CaScO(BO3) (space group P21/m) / r2SCAN / energy of formation: -3.35 eV/atom
URu3C (space group Pm-3m), wavelength: 633, thickness: 10 / PBEsol, for the best-conducting or the mean polarisation (remark: above a zero of ε1 at 1.36 eV that is too damped to count) / energy of the lowest plasmon for the best-conducting or the mean polarisation: 12.61 eV